Computed values

PBEsol on HSE06 geometries run on rutile SnO2, interstitial H atom neighboring Sn-site Zn, charge 0, spin 1/2, about C1 symmetry, nucleus: Zn with 4 O at 1.95 to 2.18 Å, part of the defect, 2.35 Å from the atom with the most spin (remark: the isotropic part lacks core polarization) finished: isotropic hyperfine coupling constant of ⁶⁷Zn = -5.33 MHz, b(⁶⁷Zn) (hyperfine convention A∥ = a + 2b) = 0.10 MHz